{"compound": "Cu2InAlO4", "space_group": "P-3m1, No. 164", "system": "(11-20) surface, thickness t = 7.8 Å", "method": "DFT (PBE)", "ionization energy [eV]": 4.58}